Cu3SeF2 (Immm) by r²SCAN => formation energy from the elements -0.84 eV/atom
SiGe9 (Cm) by HSE => formation energy from the elements 0.01 eV/atom
Ba2CN2Br2 (C2/m) by LDA => formation energy from the elements -1.88 eV/atom
La2CoGa (R3m) by HSE => formation energy from the elements -0.15 eV/atom
Rb2Na2TiTe4 (C222) by PET-MAD-S 1.6+D3(BJ) (machine-learned potential) => formation energy from the elements -1.10 eV/atom
CaB2O4 (Cccm) by SevenNet-0 (machine-learned potential) => formation energy from the elements -2.67 eV/atom; vs measured: CaB2O4 (orthorhombic): formation enthalpy -2077 kJ/mol (298 K)
Hf2InN (R3m) by HSE (remark: doubtful: it includes the strain energy of another functional's geometry) => formation energy from the elements -1.06 eV/atom
MgBeZn4Te6 (P3m1) by GGA-PBEsol => formation energy from the elements -0.43 eV/atom
RuNiRh (I4mm) by TM => formation energy from the elements 0.08 eV/atom
AlInGaBSbAs3 (Pm) by HSE => formation energy from the elements -0.18 eV/atom
CoAl2Si (P63/mmc) by GGA-PBEsol => formation energy from the elements -0.34 eV/atom
CaRuIrSi2 (I-4m2) by r²SCAN => formation energy from the elements -0.93 eV/atom
Ir2NiAgAl4 (Cmmm) by r²SCAN+rVV10 => formation energy from the elements -0.64 eV/atom
SrCa3Au4As4 (C2/m) by PBEsol+D3(BJ) (remark: doubtful: it includes the strain energy of another functional's geometry) => formation energy from the elements -0.91 eV/atom
Fe5Ru (Cmmm) by rev-vdW-DF2 (remark: doubtful: it includes the strain energy of another functional's geometry) => formation energy from the elements 0.09 eV/atom
TaZr2Si3C6 (P3m1) by rMS-RPBEl => formation energy from the elements 0.00 eV/atom
TiVO3 (R3c) by HSE (remark: not the ground state) => formation energy from the elements -2.96 eV/atom
NaScTe2 (P6_3/mmc) by r²SCAN => formation energy from the elements -1.40 eV/atom
Sc2HfAg (P4/mmm) by HSE => formation energy from the elements -0.11 eV/atom
BaPbF4 (P4/mmm) by GGA-PBEsol => formation energy from the elements -3.12 eV/atom
In3Al3P5As (P3m1) by HSE (remark: doubtful: it includes the strain energy of another functional's geometry) => formation energy from the elements -0.48 eV/atom
AlBNP (Pmm2) by RPA@r²SCAN => formation energy from the elements -0.38 eV/atom
Al2AuCu9 (P-3m1) by GGA-PBEsol => formation energy from the elements -0.13 eV/atom
Sc2HfN3 (I4/mmm) by RPA@r²SCAN => formation energy from the elements -2.04 eV/atom
Zr2AuCd (P4mm) by r²SCAN => formation energy from the elements -0.35 eV/atom
ZrAgZnIn (P4mm) by GGA-PBEsol => formation energy from the elements -0.22 eV/atom
KNbS3 (Amm2) by optB88-vdW (remark: doubtful: it includes the strain energy of another functional's geometry) => formation energy from the elements -1.21 eV/atom
TiPtPdZn (I-4m2) by PET-OMat-S (machine-learned potential) => formation energy from the elements -0.74 eV/atom
Ca2AgAuCu2Si4 (C222) by GGA-PBEsol => formation energy from the elements -0.44 eV/atom
LuSi2TaO8 (I-4) by r²SCAN+rVV10 => formation energy from the elements -3.25 eV/atom
TiGa2Al (I-4m2) by SCAN+rVV10 => formation energy from the elements -0.49 eV/atom
MoGaAs (P4/nmm) by LDA => formation energy from the elements -0.31 eV/atom